DFT results

Task: estimate the r2SCAN result for Cd4PbTe2Se3 (Cm, No. 8) (remark: doubtful: the cell and its end members may not have kept one structure).
Answer: alloy formation enthalpy from the Imm2 parent compounds PbCd4Te5 and PbCd4Se5 -1.021 meV per atom